DFT results

| Formula | Space group | System | Functional | Remark | Result |
|---|---|---|---|---|---|
| FrKCl2 | R-3m | - | HSE06 | - | calculated lowest direct bandgap 5.765 eV |
| Zr4Cu4AlGa3 | P-43m | - | PBEsol | - | bulk modulus B 123 GPa |
| CuC4N2H4Cl2 | C2/m | freestanding sheet, thickness 1 layer | HSE06+D3 | - | calculated bandgap 3.02 eV |
| MgMnIn4Se8 | R3m | P-on-Se substitution (P_Se) (next to 4 In), 1 of 16 replaced | PBEsol+DMFT | not the ground state | largest long-lived d-shell local moment in the paramagnetic state 4.314 μB; largest instantaneous d-shell magnetic moment 4.381 μB |
| Ca4ZnAl | P4/mmm | (110) surface, 10.4 Å thin film | PBEsol | - | γ_surf 0.66 J/m² |
| Zr4TaN4 | I4/m | neutral Zr vacancy defect (Vac_Zr), 36 atoms per supercell | PBEsol | - | DOS near EF (about ±0.4 eV) 0.380 states/eV per atom |
| Ru2CuAl3 | P4/nmm | (100) surface, 4.2 Å thin film | r2SCAN | - | γ_surf 2.07 J/m² |
| V3SiC | Cmcm | (110) surface, 11.5 Å film | vdW-DF2 | - | vacuum work function 4.21 eV |
| Pt4SeS3 | Pm-3m | - | WC | doubtful: it includes the strain energy of another functional's geometry | energy relative to the composition-weighted average of PtS and PtSe in their Fm-3m forms 28.19 meV per atom |
| SrPtTeO6 | P312 | - | LDA | - | calculated lowest direct bandgap 2.366 eV |
| In4PAs3 | Pmn21 | (100) surface, 8.5 Å film | PBEsol+D3 | - | electron affinity (EA) 4.07 eV |
| Ti5Ge | Cmmm | (010) surface, 12.7 Å film | PBEsol | - | calculated bandgap 0.00 eV |
| SrNiSnGe2 | I4mm | - | r2SCAN | - | a-axis length 4.523 angstrom; c lattice constant 10.22 angstrom |
| rhombohedral BiAlO3 | - | Pt-on-Bi substitution (Pt_Bi), 1 of 8 replaced | r²SCAN+rVV10 | - | substitutional energy 4.33 eV |
| LiTaRuSi | F-43m | neutral Si-on-Ru antisite defect (Si_Ru), 32-atom supercell, referenced to the pure elements | TPSS | doubtful: it includes the strain energy of another functional's geometry | E_form 4.95 eV |
| Ga3AlPAs3 | Pmm2 | - | PBEsol | - | calculated maximum gap around the Fermi energy 0.992 eV; calculated energy separation between the highest filled and lowest empty states 0.992 eV |
| MoPt3 | P63/mmc | - | r²SCAN+rVV10 | - | atomic volume 15.1 Å³/atom |
| Ba2AuSe | Pmmn | (010) surface, 13.1 Å thin film | PBEsol | - | mean nearest-neighbour (NN) spacing 3.203 angstrom; film thickness t from the outermost nuclear positions 9.825 angstrom; closest atom–atom distance 3.156 angstrom |
| Ta3GaC | Cmcm | Hf-on-Ta substitution (Hf_Ta) (15-fold site), 1 of 18 replaced | SevenNet-0 (machine-learned potential) | - | substitutional energy -0.29 eV |
| BaSrCu | P1 | Zn-on-Cu substitution (Zn_Cu) (site 2 of 2), 1 of 12 replaced | LDA | doubtful: a missing or small moment may come from starting with too little spin, or none | total spin magnetic moment of the cell 0.000 μB; largest atomic spin magnetic moment 0.000 μB |
| HfTiIr2Ni4Ge4 | I4mm | - | BLYP | - | DOS near EF (about ±0.4 eV) 0.859 states/eV per atom |
| ZrPdTe4 | P-3m1 | neutral Pd vacancy, 24-atom cell, from the pure elements | rev-vdW-DF2 | - | E_form 2.23 eV |
| Fe8Zn | I4/mmm | - | BEEF-vdW | - | DOS near EF (about ±0.4 eV) 0.942 states/eV per atom; spin polarization P close to the Fermi level -5.69 %; largest atomic spin magnetic moment 2.262 μB |
| LiF2H | R-3m | (10-10) surface, 4.3 Å thin film | HSE06 | - | calculated bandgap 7.49 eV |
| Ag4In | R-3m | (0001) surface, 11.7 Å thin film | mBEEF | doubtful | DOS near EF (about ±0.2 eV) 0.366 states/eV per atom |
| MgScAu2 | - | (110) surface slab, ~9 Å thick, outermost Au replaced by Cu | HSE06 | - | calculated bandgap 0.00 eV |
| Ni3ZnC | Pm-3m | B-on-C substitution (B_C), 1 of 8 replaced | PBEsol | - | substitutional energy -0.26 eV |
| MgHg2Te3 | Cc | - | PET-OMat-S+D3(BJ) (machine-learned potential) | without LO-TO splitting | highest Γ-point phonon frequency 260 cm⁻¹ |
| Mg2ZrSnO6 | R3 | - | LAK | - | calculated maximum gap around the Fermi energy 5.070 eV; calculated energy separation between the highest filled and lowest empty states 5.070 eV |
| SrRh6Ge3Si | P-6m2 | neutral Ge vacancy defect (Vac_Ge), 33-atom supercell, referenced to the pure elements | PET-OMat-S (machine-learned potential) | - | E_form 3.10 eV |
| CsRbTl2I4 | P2/m | Sr-on-Cs substitution (Sr_Cs), 1 of 4 replaced | LDA | doubtful | total spin magnetic moment of the cell 0.004 μB; largest atomic spin magnetic moment 0.000 μB |
| Hf2FeCo3Ni3 | P1 | - | MACE-MPA-0 (machine-learned potential) | - | heat of formation -0.31 eV/atom |